Simulation summary

r²SCAN ΔSCF on r²SCAN+rVV10 geometries run on (-111)-oriented monoclinic HfO2 after surface hydroxylation (2.3 × 10¹⁴ terminal and 2.3 × 10¹⁴ bridging OH groups/cm²), surface Hf atom (bonded to 6 O, and to C and Zn of the adsorbate; 1.6 Å below the adsorbate-free surface's top heavy atom) beside intact adsorbed ZnMe2, adsorbed at a surface density of 0.76 × 10¹⁴ per cm² (remark: its lab check passed, but had no case like this; its calibration, in a metal, may not carry over; less sure for a transition metal in a compound) finished: Hf 4f7/2 binding energy (referenced to the vacuum level of the adsorbate-free surface, calibrated to one measured line) = 21.51 eV
HSE run on monoclinic ZrO2 (space group P21/c), Cl on O's site next to interstitial F, charge +1, spin 1/2, on the O site with 3 Zr at a mean 2.09 Å, about C1 symmetry, nucleus: O with 3 Zr at 2.04 to 2.14 Å, 2.57 Å from the atom with the most spin (remark: this charge is never the stable one) finished: Np↑ − Np↓ in the atom's PAW sphere = 0.019 electrons
rev-vdW-DF2 run on reaction Pt(MeCp)(CH3)2* → Pt(CH3)2* + (MeCp)* on Si-terminated PtSi(011) (axes b < a < c) finished: magnitude of the TS imaginary frequency with the slab atoms held fixed = 155 cm-1
PBEsol (partly with r²SCAN force constants) + T-matrix and Boltzmann transport run on beta-CSi, Sn substituting for C, charge state +2, 2 unpaired electrons, free-carrier scattering neglected, defect concentration 1 × 10²⁰ cm⁻³ (remark: the same calculation in r2SCAN missed its lab check on dopants that give free carriers; the defect's scattering is probably a little low; leaves out scattering by the defect's spin or reorientation; may not be converged in the phonon mesh; rough, as its electronic state depends on the k-points) finished: phonon thermal conductivity degradation (T = 300 K) = 71 %, defect contribution to the thermal resistivity at 300 K = 5.1 m K/kW